First-principles data

compound & symmetry & case & method & remark & result \\
\hline
Ru3Ga & P63/mmc & - & DFT-LDA & doubtful: the average over energy may be far from the value at the Fermi level itself, and can even change the other way & density of states within about 0.4 eV of the Fermi level 1.267 states/eV per atom \\
iridium oxide (IrO$_2$) & Pa$\bar{3}$ & - & r²SCAN+rVV10 & - & density of states within about 0.4 eV of the Fermi level 0.617 states/eV per atom \\
intermetallic La$_2$Rh$_3$Hg & R$\bar{3}$m & - & HSE12s & - & density of states within about 0.4 eV of the Fermi level 0.477 states/eV per atom \\
TaNb2MoCo12 & I4mm & neutral Mo-on-Nb antisite (site 1 of 2), 32-atom cell & DFT (PBEsol) & - & density of states within about 0.4 eV of the Fermi level 0.961 states/eV per atom \\
intermetallic Sc$_2$Mn$_3$Al & R$\bar{3}$m & neutral manganese on the aluminum site, 24-atom simulation cell & r2SCAN meta-GGA & doubtful & density of states within about 0.4 eV of the Fermi level 1.115 states/eV per atom; spin polarisation near the Fermi level -21.63 %; net spin moment of the cell 21.54 μB; largest spin moment on one atom 2.966 μB \\
intermetallic YScIn$_6$ & P4/mmm & indium-site germanium (next to 8 In and 4 Y), 1 of 24 replaced & r2SCAN meta-GGA & - & density of states within about 0.4 eV of the Fermi level 0.402 states/eV per atom \\
intermetallic Sc$_2$ZrZn & P4/mmm & neutral scandium on the zirconium site, 32-atom simulation cell & r²SCAN+SOC & - & density of states within about 0.4 eV of the Fermi level 0.989 states/eV per atom \\
Hf4Ir3Cu & I4/mmm & - & SOGGA & - & density of states within about 0.4 eV of the Fermi level 0.609 states/eV per atom \\
La$_{26}$As$_{13}$Te$_{12}$Br & R3 & - & DFT-LDA & - & density of states within about 0.4 eV of the Fermi level 0.491 states/eV per atom \\
SnTe2 & P63mc & Bi substituting for Sn, 1 in 8 & HSE12 & - & density of states within about 0.4 eV of the Fermi level 0.362 states/eV per atom \\
La$_8$Ge$_5$Sn & I$\bar{4}$ & neutral germanium interstitial, 28-atom simulation cell & HSE06 hybrid DFT & - & density of states within about 0.4 eV of the Fermi level 0.337 states/eV per atom \\
vanadium silicide (VSi$_2$) & P3$_2$12 & - & HSE06 hybrid DFT & - & density of states within about 0.4 eV of the Fermi level 0.319 states/eV per atom \\
lanthanum bismuth sulfide (La$_2$BiS) & R$\bar{3}$m & - & rev-vdW-DF2 & - & density of states within about 0.4 eV of the Fermi level 0.418 states/eV per atom \\
lanthanum cobalt boride (LaCo$_4$B) & P6/mmm & cobalt-site nickel (6-fold site), 12.5% Ni doping & HSE12s & doubtful: the cell isn't fully relaxed & density of states within about 0.4 eV of the Fermi level 0.428 states/eV per atom; spin polarisation near the Fermi level -12.73 %; net spin moment of the cell 12.72 μB; largest spin moment on one atom 2.550 μB \\
cobalt nickel silicide (Co$_6$NiSi$_7$) & C2/m & neutral missing cobalt atom (site 1 of 3), 28-atom simulation cell & HSE06 hybrid DFT & - & density of states within about 0.4 eV of the Fermi level 0.152 states/eV per atom; spin polarisation near the Fermi level 7.10 %; net spin moment of the cell 9.046 μB; largest spin moment on one atom 1.181 μB \\
intermetallic AuCu$_2$Zn & I4/mmm & gold-site palladium, 1 of 8 replaced & DFT (PBEsol) & - & density of states within about 0.4 eV of the Fermi level 0.295 states/eV per atom \\